reaction AlI3* → AlI2* + I* on Al-terminated γ-TiAl(110) precovered with 4.4 N(CH3)2 per nm², in-plane cell area 1.37 nm²
functional: rev-vdW-DF2
remark: this method missed its lab check on clean surfaces' barriers; the saddle has no imaginary mode on a rigid slab; the layer rearranges into a higher form than its reference, and a lower one may exist; the clean surface's value is doubtful; it binds differently on the clean surface
change in transition-state energy from the clean surface, with both energies relative to the gas: 2.56 eV

Mo (space group Im-3m), ordered alloy with La on 1 of 16 Mo sites, neutral Mo15La cell of symmetry Pm-3m, in tension along [100], other stresses relaxed
functional: PBEsol
true stress σ at a tensile strain of 11.2%: 23.1 GPa
true stress σ at a tensile strain of 12.5%: 22.2 GPa

reaction HI* → H* + I* on Si-terminated MnP-type RhSi(011) (axes b < a < c) precovered with 8.8 I per nm², in-plane cell area 1.58 nm²
functional: rev-vdW-DF2
remark: this method missed its lab check on clean surfaces' barriers; the layer rearranges into a higher form than its reference, and a lower one may exist; the barrier may be too high, as the path starts above the reactants' lowest state; the barrier may be too low, as DFT didn't follow the whole path
reverse barrier height, Eb,rev, from products at infinite separation on the surface: 1.00 eV

bare monoclinic HfO2(-111), F atom (bonded to C, and to Hf of the surface) of intact adsorbed CHF3, coverage 0.76 per nm²
functional: r²SCAN ΔSCF on r²SCAN+rVV10 geometries
remark: its lab check passed, but had no case like this
F 1s binding energy (referenced to the vacuum level of the adsorbate-free surface, calibrated to one measured line): 693.83 eV

the reaction SiCl4* → SiCl3* + Cl* on Si-terminated tetragonal WSi2(112) precovered with 14.5 Si per nm², 1.24 nm² cell
functional: harmonic transition-state theory on r²SCAN+rVV10//rev-vdW-DF2
remark: the same calculation in rev-vdW-DF2 missed its lab check on clean surfaces' barriers; the surface itself rearranges; the search may have missed a lower arrangement of the layer; the saddle is mainly another motion than the bond's breaking
log10 of the reverse reaction rate per site in s⁻¹ at unit coverages and 300 °C: -6.9

RuO2 (space group P42/mnm), Cl migration by the interstitial mechanism, at rest Cl takes a site of O and pushes that atom out, at the highest saddle for diffusion in three dimensions, Cl next to 6 O and 3 Ru, host O displaced off the lattice sites
functional: r2SCAN
remark: run without spin, though r2SCAN would give the crystal moments
Cl Bader charge: -0.07 e
Bader atomic volume of chlorine: 12.6 Å^3

GaAl7N8 (space group Cm), Pd on Al's site, an ordered alloy, on the 2a site with 4 N neighbours at a mean 1.90 Å, with the pure elements as reservoirs
functional: rev-vdW-DF2 with HSE06 band edges
remark: not checked against measurements
midgap formation energy: 7.32 eV
lowest-formation-energy charge state at midgap: -1 e

O/Ru(0001) at θ = 1/4 ML, hcp hollow sites, (2×2), band of the symmetric C-H stretch of CH3 bonded to N (6 modes per cell) at the reacting site after the step Ti(NMe2)4 → Ti(NMe2)3* + NMe2*, in-plane cell area of 1.0 nm²
functional: r²SCAN+rVV10
remark: not checked against measurements; the product may have lower forms
IR band intensity per simulation cell (electric field along the surface normal): 83 km/mol

the gas-phase dissociation CrCp(CO)2(NO)⁻ → Cr(CO)2(NO)⁻ + Cp
functional: ωB97M-V//ωB97X-D3(BJ)
remark: not checked against measurements; the double hybrid and the other functionals disagree; spin-contaminated
fragmentation energy at 0 K: 3.57 eV

trigonal Al3Ni2 (space group P-3m1, No. 164), N_i center, lowest-energy site, N referenced to gas-phase N2
functional: RPBE on rescaled r²SCAN geometries
remark: not checked against measurements; the lowest interstitial has a host atom off its site, which may take a high barrier to reach; in the undisturbed crystal it would dissolve less, bind to vacancies more strongly and perhaps move faster
solution energy without ZPE correction: 1.04 eV
ΔE_sol (with r2SCAN ZPE correction): 1.05 eV

zinc-blende AlSb, Fe_i center, charge state 0, 2 unpaired spins, defect concentration 1e20 cm⁻³
functional: PBEsol (partly with r²SCAN force constants) + T-matrix and Boltzmann transport
remark: the same calculation in r2SCAN missed its lab check; leaves out scattering by the defect's spin or reorientation
200 K lattice thermal conductivity: 35.0 W/m-K
400 K lattice thermal conductivity: 19.0 W/m-K
600 K lattice thermal conductivity: 12.8 W/m-K

gallium zinc oxide (amorphous, 1 Ga per 5 Zn), O atom (bonded to 4 Zn; 3.96 Å from the defect) at an O vacancy (charge 0; the missing O was bonded to 1 Ga and 3 Zn; nearest metals Ga at 1.5 Å, Zn at 1.6 Å, Zn at 2.7 Å, Zn at 2.8 Å and Zn at 3.1 Å)
functional: r2SCAN
remark: such values missed their lab check; a learned potential made the glass
¹⁷O QCC (C_Q): 2.48 MHz
EFG asymmetry parameter η: 0.64

oxidative addition reaction Mo(CH2CHCHCH2)2 + SiH2Cl2 → Mo(CH2CHCHCH2)2(SiH2Cl)Cl in the gas phase
functional: transition-state theory with Eckart tunneling on PBE0-D3(BJ)//ωB97X-D3(BJ)
remark: the same calculation in ωB97M-V missed its lab check on rates; in ωB97M-V at 300 °C it's limited by collisions, so only an upper bound; needs a change of spin, so may be far slower; another path, which needs no crossing of spins, may set the rate; overstated, as the saddle lies below the reactants; may be far slower at low pressure
log10 k (k in cm³ molecule⁻¹ s⁻¹, 100 °C, singlet path, high-pressure limit): -9.6
log10 k (k in cm³ molecule⁻¹ s⁻¹, 200 °C, singlet path, high-pressure limit): -9.5
log10 k (k in cm³ molecule⁻¹ s⁻¹, 300 °C, singlet path, high-pressure limit): -9.5
log10 k (k in cm³ molecule⁻¹ s⁻¹, 400 °C, singlet path, high-pressure limit): -9.6

O2(ads) → 2 O(ads) on Cp-covered Ir(211) (1.6 Cp nm⁻²), in-plane cell area 1.82 nm²
functional: RPBE//rev-vdW-DF2
remark: not checked against measurements
ΔrE for separately adsorbed species: -2.51 eV

third TS of the aqueous Ga(OH)2(H2O)-AsH2 + HF reaction (Ga-As bond-breaking pathway, cluster model of GaAs), 6 further explicit waters, etchant at 1 mol/L, a path on which the metal first binds the new group; at this point: Ga-As breaks
functional: ωB97M-V/SMD//B3LYP-D4
WBI of the Ga–As bond to the leaving group: 0.29
partial charge on the central Ga from IAO population analysis: 1.30 e
IAO partial charge of the leaving arsenic atom: 0.23 e

SF6 on unpassivated hexagonal La2O3(0001), molecularly adsorbed at 0.83 per nm²
functional: RPBE-D3//r²SCAN+rVV10
remark: not checked against measurements; at best metastable, as a reacted form is lower in r2SCAN+rVV10
adsorption energy, defined as E(adsorbate/surface) − E(surface) − E(free adsorbate): -0.20 eV